Calculated properties

- W_5 on TiN(111) with the next N plane completely substituted by NH groups, lowest heaped or upright form: r²SCAN+rVV10 (remark: an idealized termination) d_min(W-W) in the cluster 2.31 angstrom, distance to the nearest surface N atom 2.04 angstrom, qB(cluster) 2.41 e, cluster net spin magnetic moment from Hirshfeld analysis 0.4 μB, E_adh (vs. isolated cluster at its as-adsorbed geometry, positive if bound) 9.04 eV